Simulation summary

formula & space group & theory & result \\
\hline
K3Cr4O12(PO4) & Cc & r2SCAN + SOC & valence spin splitting 0.00 meV; conduction spin splitting 0.00 meV \\
NaAgTc2O8 & P-3m1 & r2SCAN + SOC & valence spin splitting 0.00 meV; valence spin splitting coefficient α 0.00 eV Å; conduction spin splitting 0.00 meV; conduction spin splitting coefficient α 0.00 eV Å \\
Zr$_7$Ca$_2$O$_{16}$ & R-3, No. 148 & r2SCAN + SOC & valence spin splitting 0.00 meV; valence spin splitting coefficient α 0.00 eV Å; conduction spin splitting 0.00 meV; conduction spin splitting coefficient α 0.00 eV Å \\
Zr2RhIrBi2 & Pm & r2SCAN + SOC & valence spin splitting 0.00 meV; conduction spin splitting 0.00 meV; conduction spin splitting coefficient α 0.10 eV Å \\
C24H20N4 & I-42m & r2SCAN + SOC & valence spin splitting 0.00 meV; conduction spin splitting 0.00 meV \\
TeSe$_2$ & R-3m, No. 166 & r2SCAN + SOC & valence spin splitting 0.00 meV; valence spin splitting coefficient α 0.00 eV Å; conduction spin splitting 0.00 meV; conduction spin splitting coefficient α 0.00 eV Å \\
Ba3Bi2 & R-3c & r2SCAN + SOC & valence spin splitting 0.00 meV; valence spin splitting coefficient α 0.00 eV Å; conduction spin splitting 0.00 meV; conduction spin splitting coefficient α 0.00 eV Å \\
TlK$_2$CsI$_4$ & P2/m, No. 10 & r2SCAN + SOC & valence spin splitting 0.00 meV; valence spin splitting coefficient α 0.00 eV Å; conduction spin splitting 0.00 meV; conduction spin splitting coefficient α 0.00 eV Å \\
C12H18N2O2 & C2/c & r2SCAN + SOC & valence spin splitting 0.00 meV; valence spin splitting coefficient α 0.00 eV Å; conduction spin splitting 0.00 meV; conduction spin splitting coefficient α 0.00 eV Å \\
CsHSi2O5 & Pnma & r2SCAN + SOC & valence spin splitting 0.00 meV; valence spin splitting coefficient α 0.00 eV Å; conduction spin splitting 0.00 meV; conduction spin splitting coefficient α 0.00 eV Å \\
PdSO$_4$ & C2/c, No. 15 & r2SCAN + SOC & valence spin splitting 0.00 meV; valence spin splitting coefficient α 0.00 eV Å; conduction spin splitting 0.00 meV; conduction spin splitting coefficient α 0.00 eV Å \\
C$_{10}$H$_{12}$N$_4$O$_5$S$_2$Zn & C2/c, No. 15 & r2SCAN + SOC & valence spin splitting 0.00 meV; valence spin splitting coefficient α 0.00 eV Å; conduction spin splitting 0.00 meV; conduction spin splitting coefficient α 0.00 eV Å \\
Cr$_2$TlRbO$_8$ & P-3, No. 147 & r2SCAN + SOC & valence spin splitting 0.00 meV; valence spin splitting coefficient α 0.00 eV Å; conduction spin splitting 0.00 meV; conduction spin splitting coefficient α 0.00 eV Å \\
KH$_3$Se$_2$O$_6$ & Pbcn, No. 60 & r2SCAN + SOC & valence spin splitting 0.00 meV; valence spin splitting coefficient α 0.00 eV Å; conduction spin splitting 0.00 meV; conduction spin splitting coefficient α 0.00 eV Å \\
AuLaSrS$_3$ & Cmcm, No. 63 & r2SCAN + SOC & valence spin splitting 0.00 meV; valence spin splitting coefficient α 0.00 eV Å; conduction spin splitting 0.00 meV; conduction spin splitting coefficient α 0.00 eV Å \\
SnU$_3$Rb$_4$S$_{12}$ & Im-3m, No. 229 & r2SCAN + SOC & valence spin splitting 0.00 meV; valence spin splitting coefficient α 0.00 eV Å; conduction spin splitting 0.00 meV; conduction spin splitting coefficient α 0.00 eV Å \\
KFr$_2$SbBr$_6$ & Fm-3m, No. 225 & r2SCAN + SOC & valence spin splitting 0.00 meV; valence spin splitting coefficient α 0.00 eV Å; conduction spin splitting 0.00 meV; conduction spin splitting coefficient α 0.00 eV Å \\
C15H14O6 & P21 & r2SCAN + SOC & valence spin splitting 2 meV; conduction spin splitting 0.00 meV \\
Tl5NpO6 & C2/m & r2SCAN + SOC & valence spin splitting 0.00 meV; valence spin splitting coefficient α 0.00 eV Å; conduction spin splitting 0.00 meV; conduction spin splitting coefficient α 0.00 eV Å \\
ZnTlP$_3$O$_9$ & Pbcm, No. 57 & r2SCAN + SOC & valence spin splitting 0.00 meV; valence spin splitting coefficient α 0.00 eV Å; conduction spin splitting 0.00 meV; conduction spin splitting coefficient α 0.00 eV Å \\
NaTe$_3$ & P-3c1, No. 165 & r2SCAN + SOC & valence spin splitting 0.00 meV; valence spin splitting coefficient α 0.00 eV Å; conduction spin splitting 0.00 meV; conduction spin splitting coefficient α 0.00 eV Å \\
ZnNa$_2$Si$_2$S$_6$ & Cc, No. 9 & r2SCAN + SOC & valence spin splitting 0.00 meV; conduction spin splitting 1 meV \\
K3ScBr6 & P21/c & r2SCAN + SOC & valence spin splitting 0.00 meV; valence spin splitting coefficient α 0.00 eV Å; conduction spin splitting 0.00 meV; conduction spin splitting coefficient α 0.00 eV Å \\
BiRb$_5$O$_4$F$_2$ & Amm2, No. 38 & r2SCAN + SOC & valence spin splitting 0.00 meV; conduction spin splitting 0.00 meV \\
Cs$_4$TeSe & P4/mmm, No. 123 & r2SCAN + SOC & valence spin splitting 0.00 meV; valence spin splitting coefficient α 0.00 eV Å; conduction spin splitting 0.00 meV; conduction spin splitting coefficient α 0.00 eV Å \\
LiGeBS$_4$ & I-4, No. 82 & r2SCAN + SOC & valence spin splitting 0.00 meV; valence spin splitting coefficient α 0.07 eV Å; conduction spin splitting 0.00 meV \\
VLa$_3$SrO$_8$ & Cmcm, No. 63 & r2SCAN + SOC & valence spin splitting 0.00 meV; valence spin splitting coefficient α 0.00 eV Å; conduction spin splitting 0.00 meV; conduction spin splitting coefficient α 0.00 eV Å \\
CsP2AtO8 & C2/m & r2SCAN + SOC & valence spin splitting 0.00 meV; valence spin splitting coefficient α 0.00 eV Å; conduction spin splitting 0.00 meV; conduction spin splitting coefficient α 0.00 eV Å \\
ZnLiKO$_2$ & C2/m, No. 12 & r2SCAN + SOC & valence spin splitting 0.00 meV; valence spin splitting coefficient α 0.00 eV Å; conduction spin splitting 0.00 meV; conduction spin splitting coefficient α 0.00 eV Å \\
TlLi$_2$I$_2$Br & P-4m2, No. 115 & r2SCAN + SOC & valence spin splitting 130 meV; conduction split off energy 0.91 eV; conduction spin splitting 11 meV; conduction spin splitting coefficient α 0.24 eV Å \\
fluorcaphite (SrCa$_4$P$_3$O$_{12}$F) & - & r2SCAN + SOC & valence spin splitting 1 meV; conduction spin splitting 0.00 meV \\
Ga$_3$Ru & P4$_2$/mnm, No. 136 & r2SCAN + SOC & valence spin splitting 0.00 meV; valence spin splitting coefficient α 0.00 eV Å; conduction spin splitting 0.00 meV; conduction spin splitting coefficient α 0.00 eV Å \\